DFT results

## β-Si3N4(0001) with 6.0 NH2 and 6.0 NH per nm², reaction N-H* + Sb(NMe2)3 → N-Sb(NMe2)2* + HNMe2 (first ligand exchange), 1.50 nm² cell
r²SCAN+rVV10 results
H-N distance at the transition state (a bond that the reaction forms): 1.23 Å
Sb-N distance at the transition state (a bond that the reaction forms): 2.49 Å
N-H distance at the transition state (a bond that the reaction breaks): 1.38 Å
Sb-N distance at the transition state (a bond that the reaction breaks): 2.22 Å
lower bound on the transition state's imaginary frequency: 1060 cm-1

## gaseous Pt(MeCp)Me(NH2), name: amido(methyl)(methylcyclopentadienyl)platinum
ωB97M-V//ωB97X-D3(BJ) results
remark: not checked against measurements
adiabatic electron affinity: 1.41 eV

## gas-phase ligand exchange MoH2(EtCp)2 + Al(CH3)3 → MoH(EtCp)2(CH3) + AlH(CH3)2
ωB97M-V//ωB97X-D3(BJ) results
remark: not checked against measurements
reaction enthalpy at 298 K: 82.4 kJ/mol
Gibbs energy of reaction at 100 °C and 1 bar: 86.0 kJ/mol
Gibbs energy of reaction at 200 °C and 1 bar: 86.6 kJ/mol
Gibbs energy of reaction at 300 °C and 1 bar: 87.1 kJ/mol
Gibbs energy of reaction at 400 °C and 1 bar: 87.6 kJ/mol

## amorphous 2:3:1 indium-gallium-zinc oxide, O atom (bonded to 2 In, 1 Ga and 1 Zn; 3.39 Å from the defect) at interstitial H (charge -1; as H on metal; nearest metals Zn at 1.6 Å, Ga at 1.7 Å, Ga at 3.2 Å, Ga at 3.5 Å and Zn at 3.6 Å)
HSE06 on r²SCAN geometries results
remark: such values missed their lab check; a learned potential made the glass; usually not the lowest form at this charge
quadrupole coupling C_Q of ¹⁷O: 2.91 MHz

## O vacancy with added NH near the interface of amorphous Al2O3 on amorphous In3GaZn2O8, in the amorphous In3GaZn2O8, 0.4 Å away from interface 1
r²SCAN results
remark: one site in one model; a lower structure may be missing; the passivant doesn't stay bonded at the defect; includes a wider rearrangement of the stack; an unsure charge correction; not checked against measurements
binding energy (positive if bound) relative to a free NH radical (Fermi level at the VBM of amorphous In3GaZn2O8): 3.84 eV

## amorphous oxide of In and Zn in the atomic ratio 1:1, In atom (bonded to 6 O; 3.85 Å from the defect) at an O vacancy holding one H (charge +1; as H on metal; the missing O was bonded to 1 In and 2 Zn; nearest metals Zn at 1.8 Å, In at 2.1 Å, Zn at 2.4 Å, Zn at 3.4 Å and Zn at 3.5 Å)
HSE06 on r²SCAN geometries results
remark: such values missed their lab check, which had only other elements; a learned potential made the glass; the structure isn't a minimum in HSE06
quadrupole coupling C_Q of ¹¹⁵In: -201 MHz

## solution-phase Si-Si bond oxidation of SiF3-SiH2OH (Si cluster model, oxidizer: H2O2, solvent: water), stepwise oxidative pathway, 1 M etchant, 3 added explicit waters
r²SCAN-D4/SMD//B3LYP-D4 results
remark: this method missed its lab check
Gibbs energy of the reactant complex relative to the separated reactants (25 °C): 15.3 kJ/mol
Gibbs energy of the first transition state relative to the separated reactants (Si-O forms, 25 °C): 23.6 kJ/mol
Gibbs energy of the first intermediate relative to the separated reactants (adduct, 25 °C): 19.0 kJ/mol
Gibbs energy of the second intermediate relative to the separated reactants (adduct, 25 °C): 10.7 kJ/mol
Gibbs energy of the third transition state relative to the separated reactants (2 Si-O bonds form, Si-Si breaks, O-O breaks and H transfer, 25 °C): -3.3 kJ/mol
Gibbs energy of the product complex relative to the separated reactants (25 °C): -566.9 kJ/mol

## amorphous oxide of Ga and Zn in the atomic ratio 1:2, O atom (bonded to 3 Zn; 2.31 Å from the defect) at interstitial H (charge -1; as a hydroxyl; nearest metals Zn at 2.3 Å, Zn at 2.4 Å, Zn at 2.6 Å, Zn at 2.7 Å and Ga at 3.0 Å)
HSE06 on r²SCAN geometries results
remark: such values missed their lab check; a learned potential made the glass; metals trap two of the electrons, and in HSE06 such forms are almost never as stable as charge +1; includes a lasting rearrangement of the glass
quadrupole coupling C_Q of ¹⁷O: 5.08 MHz

## a bilayer of ZrSSe (S-Zr-Se from the bottom) on SnS2 in AbC AbC stacking, sites lettered from the bottom, anions in capitals, strained to a common lattice
HSE06 on r²SCAN+rVV10 geometries results
remark: not checked against measurements
valence band maximum relative to the vacuum above (at Γ): -6.381 eV
share of the valence band maximum on layer 1 from the bottom: 0.00 %
share of the valence band maximum on layer 2 from the bottom: 100 %
conduction band minimum relative to the vacuum above (at M): -5.161 eV
share of the conduction band minimum on layer 1 from the bottom: 35 %
share of the conduction band minimum on layer 2 from the bottom: 65 %

## ZnTe, hydrogen at an interstitial site, total magnetic moment 1 μB for q = 0 and 0 μB for q = -1
HSE06 results
remark: one charge is never the lowest (negative U); from an extrapolated curve; such values missed their lab check
relaxation energy (charge 0, from the geometry of charge -1): 1.02 eV

## (110) surface of germanium with every outermost atom terminated by a single hydrogen atom, etch step (*Ge)GeF3 + H2O(g) → *GeH + GeF3(OH)(g) (H2O breaking the last Ge-Ge back bond; once the site has reacted with 2 HF), 1.36 nm² surface cell
r²SCAN+rVV10 results
remark: may include the relief of strain in an etched pit; other bonds change too
length of the new Ge-H bond in the product: 1.54 Å

## H-Si(100) surface (2×1, 1 H on each dimer atom), etch step (*Si)2(*SiH)Si• + CH2F2(g) → (*Si)2(*SiH)SiF + CH2F(g) (the dangling bond taking F from CH2F2), 1.18 nm² surface cell
transition-state theory on RPBE//r²SCAN+rVV10 results
remark: r2SCAN+rVV10 missed its lab check on barriers; semilocal DFT tends to lower or remove radicals' barriers
log10 of the rate of crossing the barrier in s⁻¹ (from the gas at 1 Torr, per free site, 25 °C): -14.5
log10 of the rate of crossing the barrier in s⁻¹ (from the gas at 1 Torr, per free site, 250 °C): -7.0
log10 of the rate of crossing the barrier in s⁻¹ (from the gas at 1 Torr, per free site, 600 °C): -2.8

## C [Fd-3m], As on C's site next to Be on C's site, in its lowest form at each charge
DD-r²SCAN results
relaxation volume (charge 0): 12.8 Å³
slope of the formation energy with tensile biaxial strain in the (001) plane (charge 0): -669 meV/%
slope of the formation energy with tensile strain under uniaxial stress along [110] (charge 0, minimum over orientations): -406 meV/%
slope of the formation energy with tensile strain under uniaxial stress along [110] (charge 0, maximum over orientations): -256 meV/%

## amorphous 4:2:3 indium-gallium-zinc oxide, In atom (bonded to 5 O; 3.97 Å from the defect) at an O vacancy holding two H (charge 0; as two H on metals; the missing O was bonded to 1 In, 1 Ga and 2 Zn; nearest metals Ga at 1.6 Å, Zn at 1.9 Å, In at 2.5 Å, Zn at 2.7 Å and Zn at 3.4 Å)
LAK on r²SCAN geometries results
remark: such values missed their lab check, which had only other elements; a learned potential made the glass
quadrupole coupling C_Q of ¹¹⁵In: -198 MHz

## CH3CH2OH_ad on the iridium (111) facet already bearing Cp ligands at a surface density of 1.9 nm⁻², surface cell area 1.61 nm²
optB88-vdW//rev-vdW-DF2 results
remark: the same calculation in rev-vdW-DF2 missed its lab check on clean surfaces; the layer has a lower arrangement that the search missed; the clean surface's cell may differ in width; it binds differently on the clean surface
change in adsorption energy from the clean surface (positive if weaker): 0.07 eV

## second intermediate (Int2) for HF2⁻ attack on Si(GeH3)(OH)2-GeH3 (a cluster representing SiGe) leading to Si–Ge bond rupture in water, 2 further explicit waters, etchant at 1 mol/L, associative path; at this point: with the bond broken and a new group on the center
ωB97M-V/SMD//B3LYP-D4 results
intrinsic atomic orbital charge on the central Si: 1.61 e
intrinsic atomic orbital charge on the leaving Ge: -0.35 e
Si-F Wiberg bond order (new bond): 0.60